[PBEsol + Boltzmann transport with a constant mean free path] Ta2NiSe7 (space group No. 12), DFT-r2SCAN optimised structure, b0 < a0 < c0 (remark: the same calculation in r2SCAN missed its lab check; without dispersion, so weakly bound layers or chains may lie too far apart; so anisotropic that a polycrystal's value can lie far from the mean): direction-averaged ordinary low-field Hall coefficient RH at 295 K (negative for electrons) = 30.2 ×10⁻¹⁰ m³/C